Calculated properties

* Hf6Rh5Ir in Immm: r2SCAN resistivity times mean free path along worst axis 13.5 ×10⁻¹⁶ Ω m²
* BaMnPdAs2 in I-4m2, no. 119: r2SCAN resistivity times mean free path along worst axis 152 ×10⁻¹⁶ Ω m²
* Sr3Ir2Ga2 in Pbcm: r2SCAN resistivity times mean free path along worst axis 55.6 ×10⁻¹⁶ Ω m²
* Sc4Ag2In5 in P2/m, no. 10: r2SCAN resistivity times mean free path along worst axis 29.2 ×10⁻¹⁶ Ω m²